Simulation summary

Compound; Symmetry; Case; Method; Surface energy [J/m²]
GeTi₂; P4/nmm; (101) slab, 9.7 Å slab; PBEsol; 2.49